[r2SCAN] B8 magnesium telluride, ε_biax = +4.5% in the (0001) plane, all other strains zero: m_e* = 0.29 mₑ
[WC] AlAsGaP (P3m1, No. 156), ε_biax = +3% in the (0001) plane, all other strains zero: computed smallest direct gap = 0.714 eV
[LDA] BaIrPtO6 (P312), +1% biaxial strain in the (0001) plane, other dimensions held (remark: doubtful): elastic strain energy = 2.994 meV/atom, half-trace of the in-plane stress tensor (compression negative) = 3.257 GPa
[r²SCAN+rVV10] Mn2GeBr6 (P-31c): formation energy = -1.21 eV/atom
[LDA] alpha-PbO2 (Pbcn), -0.8% uniaxial strain along [100] (remark: doubtful: it relaxed to a cell whose proportions differ from the given one's by over 8%): computed smallest direct gap = 0.030 eV
[PBEsol] IrRu8 (I4/mmm): cell volume per atom = 13.4 Å^3/atom
[LDA] BaK2O7Ta2 (I4/mmm, No. 139): cell volume per atom = 14.1 Å^3/atom
[r²SCAN+D3(BJ)] Cl5HSi2 (P21/c, No. 14), under uniaxial strain of +3.6% in the [001] direction, other dimensions fixed: computed bandgap energy = 5.29 eV